Computed values

[PBEsol + dilute-defect thermodynamics] Al3Hf [I4/mmm, tetragonal], D0_22 structure, 0.2 at.% excess Hf (remark: the same calculation in r2SCAN missed its lab check on diffusion in compounds): effective activation energy at 300 °C of diffusion by the Al vacancy, formation plus migration (in the basal plane) = 3.04 eV, effective activation energy at 300 °C of diffusion by the Hf vacancy, formation plus migration (in the basal plane) = 5.50 eV, effective activation energy at 300 °C of diffusion by the Al antisite-vacancy pair, formation plus migration (in the basal plane) = 8.36 eV, effective activation energy at 300 °C of diffusion by the Hf antisite-vacancy pair, formation plus migration (in the basal plane) = 3.09 eV, effective activation energy at 300 °C of diffusion by the divacancy, formation plus migration (in the basal plane) = 5.70 eV, effective activation energy at 300 °C of diffusion by the Al interstitial, formation plus migration (in the basal plane) = 2.46 eV